Calculated properties

Q: What does HISS give for a tetragonal Mg4GaSn(101) slab (P4/mmm) (11.4 Å slab)?
A: The work function is 3.75 eV.

Task: estimate the DFT (PBEsol) result for a monoclinic PtNiGe2(010) slab (P2_1/m) (5.4 Å slab).
Answer: work function 4.73 eV

Q: What does vdW-DF-cx give for a thin film exposing the (100) face of HfPd2Cu (~8 Å slab cut parallel to the {110} planes of the tetragonal parent structure)?
A: The work function is 4.44 eV.

Task: estimate the hybrid DFT (HSE06) result for the (110) surface of Sc2RuCo (Fm-3m) (4.4 Å film).
Answer: work function 3.35 eV

Q: What does r2SCAN+SOC give for a tetragonal TaPd(110) slab (P4/mmm) (7.9 Å slab)?
A: The work function is 4.35 eV.

Q: What does hybrid DFT (HSE06) give for a tetragonal ordered W0.4Mo0.6(110) slab (I4/mmm) (4.4 Å slab)?
A: The work function is 4.56 eV.

Task: estimate the DFT (r2SCAN) result for a thin film exposing the (100) face of AgCu4Al2 (around 8 Å in thickness, indices relative to the ordered structure's axes, outermost Ag exchanged for Rh).
Answer: work function 4.34 eV

Q: What does DFT (PBEsol) give for a hexagonal Sc3IrRh2Sn3(10-10) slab (P-62m) (6.4 Å slab)?
A: The work function is 3.95 eV.

Task: estimate the DFT (PBEsol) result for a tetragonal Zr2TaRh(110) slab (P4/mmm) (7.0 Å slab).
Answer: work function 4.17 eV

Task: estimate the vdW-DF2 result for a trigonal SrYAu2Zn2(11-20) slab (P-3m1) (9.1 Å slab).
Answer: work function 3.75 eV

Task: estimate the hybrid DFT (HSE06) result for a tetragonal Y5CuGa4(110) slab (P4/mmm) (4.9 Å slab).
Answer: work function 3.20 eV

Q: What does DFT (r2SCAN) give for a tetragonal Pt4Sn(101) slab (I4/m) (10.2 Å slab)?
A: The work function is 4.96 eV.

Task: estimate the HISS result for a thin film exposing the (100) face of Mg2LaZn2 (around 9 Å in thickness, indices relative to the ordered structure's axes, outermost La exchanged for Y).
Answer: work function 3.49 eV

Task: estimate the optB88-vdW result for a cubic TiRuRhAl(110) slab (F-43m) (8.5 Å slab).
Answer: work function 4.74 eV

Q: What does hybrid DFT (HSE06) give for a thin film exposing the (100) face of Pt2ZnGa2 (around 14 Å in thickness, indices relative to the ordered structure's axes, outermost Ga exchanged for Sn)?
A: The work function is 4.83 eV.

Task: estimate the r2SCAN+rVV10 result for a tetragonal Ba2AgO4(001) slab (I4/mmm) (6.4 Å slab).
Answer: work function 3.62 eV